{"formula": "alpha-zirconium disulfate", "case": "temperature: 300, mass of: O, mass: 4.0", "xc": "Boltzmann equation in the hybrid HSE06, with O's mass set to 4", "HSE06-BTE average phonon linewidth normalized by frequency at 300 K with mass substitution on one element [%]": 9.70}
{"formula": "Ta5GaSn2", "sg": "I4/mcm", "case": "(111) surface", "xc": "r²SCAN", "remark": "perhaps lowered by a distortion", "surface energy γ [J/m2]": 2.0}
{"formula": "Ta2CoAl8", "sg": "P4/mmm", "xc": "r²SCAN", "volume [Å3/atom]": 15}
{"formula": "ZnCa3O4", "sg": "Cm", "xc": "HSE", "calculated E_gap [eV]": 3.8}